compound, symmetry, case, theory, total energy with respect to the R3m structure [meV per atom]
4H-SiC, P63mc, started as P63mc (form 1), PET-OMAD-S (machine-learned potential), 0.64